Calculated properties

r²SCAN run on ordered Hf₀.₅Zr₀.₅O₂ (No. 7), Y–H complex (Y_Hf–Hᵢ), polar orthorhombic phase, Hf and Zr in alternate (001) planes, charge -2, C1 symmetry, local vibrational mode: the 2nd highest of 3 finished: share of the mode's kinetic energy (on the defect's H) = 0.95
r2SCAN+rVV10 run on Si-substituted Hf₀.₅Zr₀.₅O₂ with the tetragonal P42/nmc structure and an Si cation fraction of 6.25%, on a (111) polar-phase template at 0% epitaxial strain, in its own energetically favored orientation, one Hf₁₅Zr₁₅Si₂O₆₄ quasirandom configuration (remark: the tetragonal cell is distorted, and is tetragonal only on average) finished: effective coordination number of Si = 4.0, mean bond length of Si = 1.674 Å, effective coordination number of Hf = 6.2, mean bond length of Hf = 2.114 Å, effective coordination number of Zr = 6.5, mean bond length of Zr = 2.142 Å
r2SCAN+rVV10//rev-vdW-DF2 run on reaction CuCl* + Al* → AlCl* + Cu* on Al-terminated θ-CuAl2(001) precovered with 15.7 Al per nm², supercell area of 1.46 nm² (remark: this method puts whole depositions too far uphill; the surface itself rearranges; an adsorbed state may be short-lived; it may split as it lands) finished: reaction energy (each species adsorbed separately) = -0.53 eV
scalar-relativistic PBE0 run on single gas-phase pair of neutral N and I atoms, lowest-energy electronic solution found, vs. two non-interacting atoms (remark: not checked against measurements) finished: interaction energy (1.1 Å apart) = 42.03 eV, interaction energy (1.2 Å apart) = 24.50 eV, interaction energy (1.3 Å apart) = 13.45 eV, interaction energy (1.4 Å apart) = 6.641 eV, interaction energy (1.5 Å apart) = 2.538 eV, interaction energy (1.6 Å apart) = 0.139 eV